surface obtained by adding 2.5 N atoms per nm² to bare Mo(100), recoil ejection of N from the surface, single trajectory, topmost N bonded to 5 Mo atoms of the slab and given 7.974 eV of kinetic energy along the outward normal, 0.79 nm² supercell, T = 0 K by r²SCAN molecular dynamics -> local magnetic moment in the atomic spheres of the N at 5.28 fs 0.01 μ_B, local magnetic moment in the atomic spheres of the N at 11.43 fs 0.01 μ_B, local magnetic moment in the atomic spheres of the N at 18.12 fs 0.92 μ_B, local magnetic moment in the atomic spheres of the N at 30 fs 1.54 μ_B, local magnetic moment in the atomic spheres of the N at 46.42 fs 1.75 μ_B, local magnetic moment in the atomic spheres of the N at 68.87 fs 1.85 μ_B